First-principles data

WC run on gamma''-NbNi3, (100) surface, 7.2 Å thick film finished: density of states within about 0.2 eV of the Fermi level = 1.008 states/eV per atom
GGA-PBE run on TaS2 (space group R-3m), 2D sheet, 3-layer stack finished: density of states within about 0.2 eV of the Fermi level = 0.481 states/eV per atom
GGA-PBE run on Ni2PI (space group Cm) finished: density of states within about 0.2 eV of the Fermi level = 0.666 states/eV per atom, mean Fermi velocity = 3.619 10⁵ m/s
GGA-PBEsol run on CoCuSi2, (010) film, about 11 Å thick (on the ordered crystal's own axes) finished: density of states within about 0.2 eV of the Fermi level = 0.502 states/eV per atom
DFT-LDA run on CaPd2As2, (100)-oriented film, around 9 Å in thickness, indices relative to the ordered structure's axes (remark: doubtful) finished: density of states within about 0.2 eV of the Fermi level = 0.447 states/eV per atom
GGA-PBE run on TiAuAg2 (space group P4/mmm), (110) surface, 4.8 Å film finished: density of states within about 0.2 eV of the Fermi level = 0.715 states/eV per atom, spin polarisation near the Fermi level = 21.83 %, largest spin moment on one atom = 1.227 μB
GGA-PBE run on Mn3Sn (space group P6_3/mmc), (0001) surface, 6.5 Å thick film finished: density of states within about 0.2 eV of the Fermi level = 1.141 states/eV per atom, spin polarisation near the Fermi level = -41.90 %, largest spin moment on one atom = 3.361 μB
GGA-PBEsol run on NbZrCN (space group P4/mmm), (110) surface, 9.0 Å film finished: density of states within about 0.2 eV of the Fermi level = 0.406 states/eV per atom